{"formula": "VC", "sg": "Fm-3m, #225", "case": "diffusion of interstitial F, at the energy minimum F displaces one C atom and sits on its lattice site", "xc": "PBEsol on rescaled r²SCAN geometries", "remark": "not checked against measurements; run without spin, though r2SCAN would give the crystal moments; the small cell strains the saddle, raising its energy; a lower path may have been missed", "activation barrier for 3D migration neglecting zero-point vibrational energy [eV]": 3.84, "3D diffusion barrier with r2SCAN zero-point correction [eV]": 3.85}
{"formula": "Al", "sg": "Fm-3m", "case": "He migration by the interstitial mechanism", "xc": "PBEsol on rescaled r²SCAN geometries", "remark": "not checked against measurements", "activation barrier for 3D migration neglecting zero-point vibrational energy [eV]": 0.17, "3D diffusion barrier with r2SCAN zero-point correction [eV]": 0.13}
{"formula": "Ta5N6", "sg": "P63/mcm", "case": "O migration by the interstitial mechanism", "xc": "r²SCAN+rVV10 on rescaled r²SCAN geometries", "remark": "not checked against measurements; the real crystal is probably full of vacancies, unlike this ideal one; a lower path may have been missed", "activation barrier for 3D migration neglecting zero-point vibrational energy [eV]": 2.49, "3D diffusion barrier with r2SCAN zero-point correction [eV]": 2.47}
{"formula": "Ta4N5", "sg": "I4/m, #87", "case": "diffusion of interstitial F, pathway passes through substitutional F on the N site, with the N atom kicked out", "xc": "r²SCAN+rVV10 on rescaled r²SCAN geometries", "remark": "not checked against measurements; the barrier for three-dimensional diffusion is at rougher settings; one hop wasn't confirmed by a DFT saddle, so a barrier may be higher", "activation barrier for 3D migration neglecting zero-point vibrational energy [eV]": 3.68, "3D diffusion barrier with r2SCAN zero-point correction [eV]": 3.68}
{"formula": "CoSi2", "sg": "Fm-3m, #225", "case": "diffusion of interstitial P, at the energy minimum P displaces one Co atom and sits on its lattice site", "xc": "RPBE on rescaled r²SCAN geometries", "remark": "not checked against measurements; reaching this path from the most stable site may cost more", "activation barrier for 3D migration neglecting zero-point vibrational energy [eV]": 2.49, "3D diffusion barrier with r2SCAN zero-point correction [eV]": 2.49}
{"formula": "ZrB2", "sg": "P6/mmm, #191", "case": "diffusion of interstitial O", "xc": "PBEsol on rescaled r²SCAN geometries", "remark": "not checked against measurements", "activation barrier for 3D migration neglecting zero-point vibrational energy [eV]": 1.05, "3D diffusion barrier with r2SCAN zero-point correction [eV]": 1.01}
{"formula": "RuTi", "sg": "Pm-3m", "case": "C migration by the interstitial mechanism", "xc": "r²SCAN+rVV10 on rescaled r²SCAN geometries", "remark": "not checked against measurements", "activation barrier for 3D migration neglecting zero-point vibrational energy [eV]": 1.82, "3D diffusion barrier with r2SCAN zero-point correction [eV]": 1.78}
{"formula": "MoSi2", "sg": "I4/mmm, #139", "case": "diffusion of interstitial P, pathway passes through substitutional P on the Si site, with the Si atom kicked out", "xc": "r2SCAN meta-GGA", "remark": "not checked against measurements", "activation barrier for 3D migration neglecting zero-point vibrational energy [eV]": 1.42, "zero-point-corrected energy barrier to three-dimensional migration [eV]": 1.40}
{"formula": "NbN", "sg": "P-6m2, #187", "case": "diffusion of interstitial Cl, at the energy minimum Cl displaces one N atom and sits on its lattice site", "xc": "RPBE on rescaled r²SCAN geometries", "remark": "not checked against measurements; the small cell strains the interstitial, raising its energy; the small cell strains the saddle, raising its energy; a lower path may have been missed; reaching this path from the most stable site may cost more", "activation barrier for 3D migration neglecting zero-point vibrational energy [eV]": 3.90, "3D diffusion barrier with r2SCAN zero-point correction [eV]": 3.89}
{"formula": "Ti", "sg": "P6_3/mmc, #194", "case": "diffusion of interstitial Cl", "xc": "PBEsol on rescaled r²SCAN geometries", "remark": "not checked against measurements", "activation barrier for 3D migration neglecting zero-point vibrational energy [eV]": 1.45, "3D diffusion barrier with r2SCAN zero-point correction [eV]": 1.43}
{"formula": "PtAl2", "sg": "Fm-3m", "case": "P migration by the interstitial mechanism, at rest P takes a site of Pt and pushes that atom out", "xc": "r2SCAN meta-GGA", "remark": "not checked against measurements; the lowest interstitial has a host atom off its site, which may take a high barrier to reach; in the undisturbed crystal it would dissolve less, bind to vacancies much more strongly and perhaps move faster; reaching this path from the most stable site may cost more", "activation barrier for 3D migration neglecting zero-point vibrational energy [eV]": 2.24, "zero-point-corrected energy barrier to three-dimensional migration [eV]": 2.24}
{"formula": "IrSi", "sg": "Pnma", "case": "Ar migration by the interstitial mechanism, on the way Ar takes a site of Si and pushes that atom out", "xc": "r2SCAN meta-GGA", "remark": "not checked against measurements; the small cell strains the interstitial, raising its energy; the small cell strains the saddle, raising its energy; a lower path may have been missed", "activation barrier for 3D migration neglecting zero-point vibrational energy [eV]": 3.29, "zero-point-corrected energy barrier to three-dimensional migration [eV]": 3.28}
{"formula": "TiB2", "sg": "P6/mmm", "case": "F migration by the interstitial mechanism", "xc": "r2SCAN meta-GGA", "remark": "not checked against measurements", "activation barrier for 3D migration neglecting zero-point vibrational energy [eV]": 2.36, "zero-point-corrected energy barrier to three-dimensional migration [eV]": 2.33}
{"formula": "Au", "sg": "Fm-3m", "case": "C migration by the interstitial mechanism", "xc": "r²SCAN+rVV10 on rescaled r²SCAN geometries", "remark": "the same calculation in r2SCAN missed its lab check on diffusivities", "activation barrier for 3D migration neglecting zero-point vibrational energy [eV]": 0.56, "3D diffusion barrier with r2SCAN zero-point correction [eV]": 0.53}
{"formula": "Co", "sg": "Fm-3m, #225", "case": "diffusion of interstitial Br, FM, Br replaces a lattice Co atom along the path, pushing it out", "xc": "PBEsol on rescaled RPBE geometries", "remark": "not checked against measurements; the small cell strains the interstitial, raising its energy; the small cell strains the saddle, raising its energy", "activation barrier for 3D migration neglecting zero-point vibrational energy [eV]": 0.88, "3D diffusion barrier with RPBE zero-point correction [eV]": 0.85}
{"formula": "HfB2", "sg": "P6/mmm", "case": "O migration by the interstitial mechanism", "xc": "r2SCAN meta-GGA", "remark": "not checked against measurements", "activation barrier for 3D migration neglecting zero-point vibrational energy [eV]": 1.05, "zero-point-corrected energy barrier to three-dimensional migration [eV]": 1.01}
{"formula": "WC", "sg": "P-6m2, #187", "case": "diffusion of interstitial Br, at the energy minimum Br displaces one C atom and sits on its lattice site", "xc": "RPBE on rescaled r²SCAN geometries", "remark": "not checked against measurements; the small cell strains the interstitial, raising its energy; the small cell strains the saddle, raising its energy; a lower path may have been missed", "activation barrier for 3D migration neglecting zero-point vibrational energy [eV]": 6.10, "3D diffusion barrier with r2SCAN zero-point correction [eV]": 6.09}